First-principles data

SevenNet-l3i5 (machine-learned potential) predicts that Ti2Mo5 (space group I4/mmm, tetragonal) (remark: without LO-TO splitting) has a highest Γ-point phonon frequency of 208 cm⁻¹.

DFT (PBEsol) predicts that hanawaltite (Hg7O3Cl2) (remark: without LO-TO splitting) has a highest Γ-point phonon frequency of 563 cm⁻¹.

SevenNet-l3i5 (machine-learned potential) predicts that LuBiAl2O6 (space group P4/mmm) (remark: without LO-TO splitting) has a highest Γ-point phonon frequency of 763 cm⁻¹.

HSE06 hybrid DFT predicts that V4Si2CN (space group P-3m1, trigonal) (remark: without LO-TO splitting) has a highest Γ-point phonon frequency of 707 cm⁻¹.

PET-OMat-S (machine-learned potential) predicts that B6NAs5 (space group Pmm2, orthorhombic) (remark: without LO-TO splitting) has a highest Γ-point phonon frequency of 873 cm⁻¹.

Stillinger-Weber (force field) gives ordered Cd0.4Hg0.6Te (space group I-4m2, tetragonal) (remark: without LO-TO splitting) a highest Γ-point phonon frequency of 193 cm⁻¹.

DFT (PBEsol) gives RbCdBiBr6 (space group P312, trigonal) (remark: without LO-TO splitting) a highest Γ-point phonon frequency of 160 cm⁻¹.

PET-MAD-S 1.6 (machine-learned potential) gives RaIrNiSe6 (space group P-6m2, hexagonal) (remark: doubtful: it relaxed to a cell whose proportions differ from the given one's by over 8%; without LO-TO splitting) a highest Γ-point phonon frequency of 236 cm⁻¹.

DFT (PBEsol) predicts that W2GaC (space group R3m, rhombohedral) (remark: without LO-TO splitting) has a highest Γ-point phonon frequency of 691 cm⁻¹.

SevenNet-0 (machine-learned potential) predicts that Co5RuCu (space group I4mm, tetragonal) (remark: without LO-TO splitting) has a highest Γ-point phonon frequency of 238 cm⁻¹.

SevenNet-0 (machine-learned potential) predicts that Ti3SnO (space group Pm-3m, cubic) (remark: without LO-TO splitting) has a highest Γ-point phonon frequency of 256 cm⁻¹.

SevenNet-0 (machine-learned potential) gives V6WSi (space group Pm-3, cubic) (remark: without LO-TO splitting) a highest Γ-point phonon frequency of 252 cm⁻¹.

PET-OMat-S (machine-learned potential) predicts that Pd2Pt3Ni2 (space group I4mm, tetragonal) (remark: without LO-TO splitting) has a highest Γ-point phonon frequency of 249 cm⁻¹.

PET-OMat-S (machine-learned potential) gives Mn3Fe6Ni4Pd2 (space group P-1, triclinic) (remark: without LO-TO splitting) a highest Γ-point phonon frequency of 267 cm⁻¹.

PET-OMat-S (machine-learned potential) gives AlTaNb2W4 (space group C2/m, monoclinic) (remark: without LO-TO splitting) a highest Γ-point phonon frequency of 348 cm⁻¹.

PET-OMat-S (machine-learned potential) predicts that ordered Sc3Mg0.5Zn0.5N (space group R32, rhombohedral) (remark: doubtful; without LO-TO splitting) has a highest Γ-point phonon frequency of 423 cm⁻¹.